Simulation summary

Within ωB97M-V//ωB97X-D3(BJ), Br atom elimination from SnOBr2 upon gas-phase electron capture to leave the SnOBr⁻ anion (remark: not checked against measurements) is found to have a 0 K thermochemical threshold energy of -1.05 eV.
acetone adsorbed on amorphous HfO2 with 6.7 OH per nm² (coverage 0.84 per nm², intact) was studied in r2SCAN+rVV10 (remark: one small patch, and a learned potential made the glass; a bond of the surface opens), where its distortion energy of the surface on adsorption equals 2.96 eV, its molecular deformation energy on adsorption equals 1.92 eV, its interaction energy between the deformed adsorbate and the deformed surface equals -5.99 eV and its ΔE_c,nl on adsorption (nonlocal dispersion term) equals -0.38 eV.
Within optB88-vdW//rev-vdW-DF2, the elementary step *SiCl3N(C(CH3)(NCH3))(CH3) → *SiCl2N(C(CH3)(NCH3))(CH3) + *Cl over NiSi2(111) (Si-terminated) (remark: the same calculation in rev-vdW-DF2 missed its lab check; a lower, chelated state may have been missed; the saddle is mainly another motion than the bond's breaking) is found to have an activation energy (E_a) relative to the adsorbed reactant state of 0.30 eV.
CH2NH on the Si/Ti-terminated C54 TiSi2(131) surface (a < b < c setting) was studied in detailed balance with unit sticking on optB88-vdW//rev-vdW-DF2 (remark: the same calculation in rev-vdW-DF2 missed its lab check on binding energies), where its log10 of the rate constant for desorption in s⁻¹ at 200 °C equals -4.9, its log10 of the rate constant for desorption in s⁻¹ at 300 °C equals -0.9 and its log10 of the rate constant for desorption in s⁻¹ at 400 °C equals 1.9.
Within HSE06 hybrid DFT, oxygen vacancy near the a-Al2O3/a-In3GaZn2O8 interface (1.4 Å into the amorphous Al2O3 from interface 2, total charge +1, reaction: H in the O vacancy → the vacancy + H on a nearby anion) (remark: one path at one site in one model; not checked against measurements) is found to have an activation energy of the forward reaction of 1.98 eV.
Within ωB97M-V/SMD//B3LYP-D4, P-O cleavage in PO(OH)2-OPO(OH)2 (cluster model of PSG, etchant: HF2⁻, solvent: water) (3 additional explicit water molecules, 1 M etchant, associative mechanism) (remark: this method missed its lab check) is found to have a gas-phase electronic energy component of the Gibbs free energy of activation at 25 °C of 44.6 kJ mol⁻¹, a continuum solvation term of the activation Gibbs energy ΔG‡ at 25 °C of 34.1 kJ mol⁻¹, a ΔZPE‡ at 25 °C of 5.1 kJ mol⁻¹, a thermal enthalpy term ΔH‡_therm of the Gibbs energy of activation at 25 °C of -0.3 kJ mol⁻¹ and a −TΔS contribution to ΔG‡ at 25 °C of 0.6 kJ mol⁻¹.
Pt_Mo–H_ad defect pair in a free-standing trigonal-prismatic (2H) MoS2 monolayer was studied in HSE06 hybrid DFT (remark: not checked against measurements), where its binding energy E_b (neutral pair from neutral constituents, energy released on pairing) equals 2.25 eV.
the elementary step CCHCHCCCHO* + * → CCHCHCCCO* + H* on Mo(111) was studied in optB88-vdW//rev-vdW-DF2 (remark: not checked against measurements), where its reaction energy with each species adsorbed separately equals -0.21 eV.
The point defect W_C in 4H-silicon carbide (P6_3mc, #186) (2b site, CN = 4 (Si), d_avg = 1.88 Å) was studied in r2SCAN meta-GGA, where its shortest W–Si bond length, q = 0 equals 2.22 angstrom, its off-center displacement of W (charge state 0) equals 1.08 angstrom, its shortest W–Si bond length, q = -1 equals 2.25 angstrom and its off-center displacement of W (charge state -1) equals 1.09 angstrom.
Within rev-vdW-DF2//r2SCAN+rVV10, the reaction Zr* + 4 F* + 2 NH3(g) → ZrF4(NH3)2(g) at the added Zr atom (originally bonded to 6 F) on β-phase ZrF4(100) with a single added ZrF4 unit (1.54 nm² surface cell) (remark: not checked against measurements) is found to have a ΔE_overall per atom removed of -0.34 eV.
Within r2SCAN+rVV10, the etch step *WCl4 + *Cl → WCl5(g) (the W is an adatom, and takes Cl from the terrace) on W(110) with 5.3 Cl per nm² on its terrace (1.13 nm² cell) is found to have a W-Cl separation at the saddle point (bond formed in the reaction) of 3.46 angstrom, a length of the shortest of 3 scissile W-Cl bonds in the transition-state geometry of 2.40 angstrom, a length of the longest of 3 scissile W-Cl bonds in the transition-state geometry of 4.30 angstrom and a lower limit of the imaginary vibrational frequency at the transition state of 89 1/cm.
Within HSE06 hybrid DFT, Pd on Zn's site in wurtzite ZnO (P63mc) (net spin 2 μB at charge 0 and 1 μB at charge -1) (remark: from an extrapolated curve; such values missed their lab check) is found to have a ΔE_rel at q = -1, initial geometry q = 0 of 1.00 eV and a Huang–Rhys factor for lattice relaxation after the charge-state change 0 → -1, evaluated in charge state -1 of 47.